DFT results

compound & system & functional & remark & ⟨d⟩ of the stretching bonds [Å] \\
\hline
amorphous SiO$_2$ slab bearing 4.1 OH per square nanometer of surface & band of the antisymmetric Si-C stretch of CH3 bonded to Si (mixed with the skeletal bend at Si bonded to two C and two O; rock of CH3 bonded to Si; one mode per cell) at the reacting site after the step O-H* + SiMe3(OMe) → O-SiMe2(OMe)* + CH4, cell covering 1.5 square nanometres & rev-vdW-DF2 & one small patch, and a learned potential made the glass; the product may have lower forms & 1.856 \\